Computed values

1. slab model of the monoclinic Hf0.5Zr0.5O2 (-101) surface (P21/c, free-standing, 8 cation layers), alternate-plane Hf/Zr ordering, 3 O_ads (peroxo) per 35 Å² on each side: r²SCAN+rVV10 (remark: not checked against measurements) specific surface energy (mean of both faces, relative to the crystal and free O2 at 0 K) 2.31 J m-2, relative energy (references: bulk monoclinic P21/c and free O2, 0 K) 631.5 meV per cation, ΔE_rxn for bare film + O2 → surface peroxide, per O added (negative if exothermic) 0.426 eV, abs(E_vac(top face) − E_vac(bottom face)) 0.00 eV, ionisation energy change ΔIE from the bare film (bulk band-edge reference, two-face average) 1.77 eV
2. a free-standing (100) film of 6 cation layers cut from monoclinic (P21/c) HfO2, with 2 × (O replaced by NH) on each face per 27 Å² cell: HSE06 on r²SCAN+rVV10 geometries (remark: not checked against measurements) specific surface energy (mean of both faces, relative to the crystal and free NH3 and H2O at 0 K) 2.72 J m-2, ΔE vs. bulk m-phase (P21/c) and free NH3 and H2O at 0 K 768.6 meV per cation, energy per O-to-NH exchange on the clean film by reaction with NH3 and loss of H2O (products minus reactants) 0.759 eV
3. free-standing (100) slab of polar orthorhombic (Pca21) ZrO2 with 6 cation layers, polarization along c, HCl adsorbed on both sides, 1 per side per 26 Å² surface cell: PBEsol on r²SCAN+rVV10 geometries (remark: not checked against measurements) specific surface energy (mean of both faces, relative to the crystal and free HCl at 0 K) 0.47 J m-2, relative energy (references: bulk monoclinic P21/c and free HCl, 0 K) 178.8 meV per cation, parent bulk phase energy with the monoclinic (P21/c) bulk set to zero 52.3 meV per cation, adsorption energy per HCl relative to the bare film (negative if favorable) -1.581 eV